{"formula": "Nb2W2S7Te", "sg": "P3m1", "case": "neutral O interstitial defect (O_i), calculated in a cell of 36 atoms", "xc": "GFN1-xTB (tight binding)", "density of states within about 0.4 eV of the Fermi energy [states/eV per atom]": 0.582}
{"formula": "In3Al2P2As3", "sg": "Imm2", "case": "(100) face, slab thickness = 4.1 Å", "xc": "r2SCAN", "surface formation energy [J m-2]": 0.6}